DFT results

GeSb$_2$Se$_4$ in R3m by PBE (remark: doubtful: the gap is so narrow that the bands may be inverted) -> effective mass of electrons 0.14 m0
HfN$_2$OSi in Cm by PBE -> effective mass of electrons 1.10 m0
AsBiF$_{10}$ in P4/m by PBE+D3(BJ) -> effective mass of electrons 1.28 m0
Cd$_2$MgSSe$_2$ in P2$_1$ by GLLB-SC -> effective mass of electrons 0.19 m0
boron nitride in P-6m2, two-dimensional structure, 3 ML by rev-vdW-DF2 -> effective mass of electrons 0.52 m0
vanadium niobium oxide VNbO$_5$ in Pmc2$_1$ by optB86b-vdW+U -> effective mass of electrons 1.24 m0
Cd3ZnTeSe3 in Amm2 by AM05 -> effective mass of electrons 0.07 m0
1T-HfS2 in P-3m1, sheet, 2 layers by optB88-vdW -> effective mass of electrons 0.47 m0
scandium cadmium indium oxide ScCdInO$_4$ in R3m by r2SCAN -> effective mass of electrons 0.28 m0
scandia in Pbcn by PBE -> effective mass of electrons 1.47 m0
Cd$_2$GeLi$_4$O$_8$Si in C2 by revTPSS -> effective mass of electrons 0.43 m0
tin platinum sulfide SnPtS$_4$ in P2/m by vdW-DF-cx -> effective mass of electrons 0.48 m0